Calculated properties

[HSE06-D3(BJ)//r2SCAN+rVV10] amorphous SiO2 with 4.1 OH per 100 Å² of surface, reaction [C7H17NO2Si]H* + Hf(NMe2)4 → [C7H17NO2Si]Hf(NMe2)3* + HNMe2 (Hf(NMe2)4 = tetrakis(dimethylamido)hafnium) at a full inhibitor layer of (3-aminopropyl)triethoxysilane (bound by APTES + H* → SiC7H18NO2* + C2H6O; 1.4 per nm²), 1.45 nm² cell (remark: not checked against measurements; one patch of a glass that a learned potential made; the slab has a lower form): reaction energy from the separated reactants to the adsorbed products = -1.05 eV, E(separated products) − E(separated reactants) = -0.36 eV